Calculated properties

According to r²SCAN, Sr2GdPaO6 [Fm-3m] has a NN Pa–O separation of 2.15 angstrom, a NN Gd–O separation of 2.24 angstrom and a NN Sr–O separation of 3.10 angstrom. According to r²SCAN, Ti5MoIr4 [P4/mmm] has an imaginary part of the interband dielectric function at 3 eV of 21 and an imaginary part of the interband dielectric function at 5 eV of 16. At the r²SCAN level, Y2P4O13 [C2221] shows an electric field gradient (EFG) V_zz at yttrium nuclei of -4.51 ×10²¹ V/m² and an EFG asymmetry parameter η at the Y site of 0.79. At the r2SCAN+rVV10 level, KAc2US6 [R3] shows a ΔE_f of -2.02 eV/atom.